compound	space group	case	method	remark	result	measured
2H-SnS2	-	shear strain of +0.75% between the [0001] and [11-20] directions	HSE06+D3	-	calculated E_gap 2.48 eV	SnS2 (P-3m1): band gap 2.22 eV (single crystal, n-type, grown by chlorine vapor transport)
Sr2RuRhSi2	P-4m2	-	HSE06	-	calculated E_gap 0.00 eV	-
triclinic Ge4S7O	P1	-	PBEsol	-	lattice constant a 5.775 Å; lattice constant b 5.791 Å; c-axis length 8.062 Å; calculated density 3.276 g/cc; average nearest-neighbor distance 2.106 Å	-
monoclinic ordered AlSe0.5S0.5	P2/m	-	PBEsol	-	θD^el 255.6 K	-
1T-HfS2	P-3m1	-	r²SCAN+D3(BJ)-ATM	-	cell volume per atom 22.6 Å³/atom	-
orthorhombic Zr2NbCo2	Immm	-	LDA	-	electronic density of states near the Fermi level (within about 0.2 eV) 0.921 states/eV per atom	-
tetragonal Pt3Si	I4/mcm	-	r2SCAN	-	cell volume per atom 14.7 Å³/atom	-
HfCuSn	F-43m	-	PBEsol	-	θD^el 294.1 K	-
monoclinic InBPSb	P2_1/m	-	OFR2	-	cell volume per atom 21.0 Å³/atom	-
tetragonal B3N2P	I-4m2	pressure: 10 GPa	r2SCAN	-	lattice constant a 2.752 Å; c-axis length 11.74 Å; calculated density 3.414 g/cc; average nearest-neighbor distance 1.656 Å; minimum distance from N to its nearest neighbors 1.617 Å; longest N bond length in the first coordination shell 1.621 Å	-
orthorhombic CdZn4S4Se	Imm2	-	PET-OMat-S (machine-learned potential)	-	Voigt–Reuss–Hill shear modulus 28.27 GPa; isotropic Young's modulus in the Voigt–Reuss–Hill (VRH) scheme 73.70 GPa; ν_VRH 0.303; longitudinal wave velocity of the polycrystalline aggregate 4.776 km/s; aggregate shear-wave velocity VS 2.537 km/s; θD^el 301.4 K	-
orthorhombic RbKAuAs	Ama2	-	PBEsol	-	cell volume per atom 30.3 Å³/atom	-
hexagonal TaNiCu	P-6m2	-	HSE06	-	calculated E_gap 0.00 eV	-
rhombohedral Cu2CrBr6	R-3	-	HLE17	-	electronic density of states near the Fermi level (within about 0.2 eV) 0.867 states/eV per atom; spin polarization P close to the Fermi level -88.16 %; max. atomic spin moment ms 3.393 μ_B	-
Ca2AgAl7	P-4m2	-	PBEsol	without LO-TO splitting	highest optical phonon frequency at Γ 399 cm^-1	-
cubic Cs2LiBiCl6	Fm-3m	lattice fixed to that of Cs2LiYCl6	r2SCAN	-	average nearest-neighbor distance 2.791 Å; average distance from the Bi site to its 6 nearest neighbors 2.694 Å	-
hexagonal ZrPtGa	P6_3/mmc	+1.5% [11-20] uniaxial strain	SOGGA	doubtful	ΔE vs. the undeformed cell 2.840 meV per atom	-
KNaCd2BiAs	Imm2	-	PBEsol	-	Voigt–Reuss–Hill shear modulus 11.16 GPa; isotropic Young's modulus in the Voigt–Reuss–Hill (VRH) scheme 28.84 GPa; largest normal-mode wavenumber at the simulation cell's Brillouin-zone center 169.3 cm^-1; KNaCd2Bi2–KNaCd2As2 mixing energy (P4mm endmembers as reference) 14.65 meV per atom; ν_VRH 0.292; longitudinal wave velocity of the polycrystalline aggregate 2.612 km/s	-
Y2ScCuAg2O6	C2	-	r2SCAN	-	average distance d_avg from Cu to the 2 nearest atoms 1.860 Å; average distance d_avg from Ag to the 2 nearest atoms 2.037 Å	-
monoclinic MgAgSe2O6	C2/m	+2.4% [100] uniaxial strain, lateral dimensions fixed	SevenNet-l3i5 (machine-learned potential)	-	lowest zone-center optical phonon frequency (negative if imaginary) 74.53 cm^-1	-
ZnSbS3	C2/m	-	rVV10	-	cell volume per atom 24.3 Å³/atom	-
trigonal Sn3SeS5	P3m1	(0001) in-plane biaxial strain of +1.5%, no out-of-plane cell relaxation	LDA (VWN)	-	calculated lowest direct bandgap 1.021 eV	-
orthorhombic PdAg5	Cmmm	(100) biaxial strain, ε = +1.6%	HSE06	-	lowest zone-center optical phonon frequency (negative if imaginary) 84.06 cm^-1	-
tetragonal Ag4SnSb	P4/mmm	-	r2SCAN	-	lattice constant a 3.771 Å; c-axis length 8.596 Å; calculated density 9.126 g/cc; average nearest-neighbor distance 2.850 Å	-
trigonal V2Fe	P-3m1	pressure: 2.5 GPa	HSE06	without LO-TO splitting	highest optical phonon frequency at Γ 332 cm^-1	-
hexagonal LaAlSi	P-6m2	-	MS1	-	electronic density of states near the Fermi level (within about 0.2 eV) 0.238 states/eV per atom	-
LuGeS	P4/nmm	-	AM05+U	-	electronic density of states near the Fermi level (within about 0.2 eV) 0.303 states/eV per atom	-
trigonal CsPbInCl6	P312	-0.8% [11-20] uniaxial strain	HSE06	-	calculated density 3.263 g/cc; average nearest-neighbor distance 2.689 Å; minimum distance from Pb to its nearest neighbors 2.898 Å; longest Pb bond length in the first coordination shell 2.912 Å; mean transverse strain ε_trans 0.347 %	-
rhombohedral ordered CuS0.5Te0.5	R3m	-	vdW-DF-C09	-	cell volume per atom 20.8 Å³/atom	-
monoclinic Mg2ZnCdTe4	Pm	-	PBEsol	-	CBM effective mass 0.13 m_0	-
tetragonal TaRu5Al4	P4/mmm	-	PET-MAD-S 1.6 (machine-learned potential)	-	Voigt–Reuss–Hill shear modulus 113.5 GPa; isotropic Young's modulus in the Voigt–Reuss–Hill (VRH) scheme 287.4 GPa; elastic constant C11 355.3 GPa; elastic constant C12 136.0 GPa; elastic constant C13 123.8 GPa; elastic constant C33 362.6 GPa	-
triclinic RhO2F6	P-1	pressure: 8 GPa	rVV10	-	calculated E_gap 0.00 eV	-